crystal & space group & system & experiment & method & remark & result \\
\hline
GeHfMg2Se6 & R3 & - & - & PBEsol & - & formation energy from the elements -0.85 eV per atom \\
BiBr6MgTl & P312 & - & - & PET-OMat-S (machine-learned potential) & without LO-TO splitting & highest-frequency Γ mode without LO–TO splitting 218 cm^-1 \\
MgIrGa & I4mm & +2% biaxial strain in the (001) plane, other dimensions held & - & PBEsol & - & softest optical mode frequency at q = 0 (negative if unstable) 152.8 cm^-1 \\
HfS8SnV2 & P2/m & - & - & HSE06+D3(BJ) & doubtful: the cell isn't fully relaxed & DOS within ~0.4 eV of E_F 0.116 states/eV per atom; spin polarization near the Fermi level 43.03 %; largest atomic spin magnetic moment 1.169 μB \\
GeHg2Se2Si & Pc & - & - & PBEsol & - & V/N 23.2 Å³ per atom \\
AlAsGa5N5 & P3m1 & - & - & r²SCAN & - & V/N 12.8 Å³ per atom \\
ordered Hf3Te0.5Se1.5 & Amm2 & +1.5% biaxial strain in the (001) plane & - & r²SCAN+rVV10 & - & DOS within ~0.2 eV of E_F 0.338 states/eV per atom; energy relative to the unstrained structure 7.654 meV atom⁻¹; mean biaxial stress (tension positive) 3.631 GPa \\
PRuSr & P4/nmm & -0.8% biaxial strain in the (001) plane & - & r²SCAN & without LO-TO splitting & highest-frequency Γ mode without LO–TO splitting 372 cm^-1 \\
LaPt2Y & Amm2 & +0.8% biaxial strain in the (001) plane & - & MS-B86bl & - & V/N 23.7 Å³ per atom \\
BCaCu2Zn2 & P4/mmm & on the lattice of CaRu2Zn2B & - & PBEsol & - & ρ × λ parallel to the c axis 37.59 10⁻¹⁶ Ω m² \\
Ga3P3S3Tl2 & Pm & on the lattice of Tl2In3P3S3 & - & DD-RSH-CAM & - & calculated E_gap 1.08 eV \\
CaSe3 & Aea2 & - & - & PBEsol & - & formation energy from the elements -0.90 eV per atom \\
stannite CdCu2S4Sn & I-42m & at 3 GPa & CdCu2S4Sn (I-42m) at ambient pressure: optical gap 1.37 eV & AM05 & doubtful: the gap is so narrow that the bands may be crossed or inverted & calculated E_gap 0.11 eV \\
ZrSi2 & Cmcm & -3% biaxial strain in the (001) plane & - & PBEsol & - & softest optical mode frequency at q = 0 (negative if unstable) 162.8 cm^-1 \\
LuRbTe2 & R-3m & - & - & LMBJ & - & harmonic mean of the directional hole effective masses 0.418 m_e \\
CuPdV2 & P4/mmm & on the lattice of V2NiCu & - & PBEsol & - & intrinsic resistivity at 300 K 17.5 micro-ohm cm \\